DFT results

| formula | space group | method | energy width ΔE of the hyperbolic window [eV] | average imaginary part of the interband relative permittivity (800–2500 nm) |
|---|---|---|---|---|
| MgZn3Al12 | P4/mmm | DFT-r2SCAN | 0.00 | 47 |
| GaZn₆Ag | Amm2, no. 38 | DFT-r2SCAN | 0.00 | 81 |
| Al5Si | Cm | DFT-r2SCAN | 0.00 | 116 |
| InPd₂Y₂ | Cmmm, no. 65 | DFT-r2SCAN | 0.00 | 28 |
| PdSr₂As₂ | C2/m, no. 12 | r2SCAN+rVV10 | 0.53 | 8.8 |
| Zn₃Pd₂ | R3̄m, no. 166 | DFT-r2SCAN | 0.00 | 31 |
| BiAg₂BaS₄ | I4̄2m, no. 121 | r2SCAN+rVV10 | 0.23 | 4.1 |
| Ti5Zn | P-62m | DFT-r2SCAN | 0.00 | 52 |
| CuRh₂Sc₄ | R3̄m, no. 166 | DFT-r2SCAN | 0.00 | 28 |
| Ni₂Ca₃Ge₇ | Cmmm, no. 65 | DFT-r2SCAN | 0.00 | 38 |
| Bi₂Pt₂Sr | P2₁/m, no. 11 | r2SCAN+rVV10 | 0.00 | 36 |
| SrZn2Al | Cmcm | DFT-r2SCAN | 0.00 | 26 |
| ZnRhLa₂ | P2₁/m, no. 11 | DFT-r2SCAN | 0.00 | 44 |
| Ba2Cu2Al | Immm | DFT-r2SCAN | 0.00 | 28 |
| InNi₂Ho₂ | Cmmm, no. 65 | DFT-r2SCAN | 0.00 | 35 |
| Sr2Pd3AlGe4 | P-4m2 | DFT-r2SCAN | 0.00 | 34 |